Computed values

1. clean W(110), surface W atom (bonded to 10 W, and to C of the adsorbate; level with the adsorbate-free surface's top heavy atom; one of 2 alike) beside the adsorbed product of the step CoCp2 → Co(C5H5)* + C5H5*, adsorbed at an areal density of 0.88/nm²: r2SCAN ΔSCF on r2SCAN+rVV10 geometries (remark: its lab check passed, but had no case like this; the product may have lower forms) BE(W 4f7/2) relative to the Fermi edge with single-line experimental calibration 31.08 eV, W 4f7/2 binding energy shift relative to the substrate peak -0.31 eV, initial-state term of ΔEB(W 4f7/2) relative to the substrate line -0.17 eV, final-state (screening) contribution to the W 4f7/2 binding energy shift from the substrate line -0.14 eV